DFT results

Task: estimate the GGA-PBEsol result for La3TlC (space group Pm-3m).
Answer: bulk modulus 61 GPa

Task: estimate the r²SCAN+rVV10 result for In3GaSe3S (space group P3m1).
Answer: bulk modulus 29 GPa

Task: estimate the AM05 result for rock salt vanadium nitride.
Answer: bulk modulus 338 GPa
Experimentally, VN (B1, Fm-3m) has a bulk modulus of 268 GPa (film on MgO substrate, may not reflect bulk value).

Task: estimate the PET-OMAD-S (machine-learned potential) result for InB2Sb3 (space group P3m1).
Answer: bulk modulus 59 GPa

Task: estimate the MACE-MPA-0 (machine-learned potential) result for SnWO5 (space group Pmn21).
Answer: bulk modulus 156 GPa

Q: What does SevenNet-l3i5 (machine-learned potential) give for W3Pt (space group Pm-3m)?
A: The bulk modulus is 303 GPa.

Task: estimate the PET-OMat-S (machine-learned potential) result for TaSi4C5 (space group Cm).
Answer: bulk modulus 200 GPa

Task: estimate the GGA-PBE result for PbSnS2 (space group P4/mmm) (at the lattice parameters of PbSnSe2).
Answer: bulk modulus 33 GPa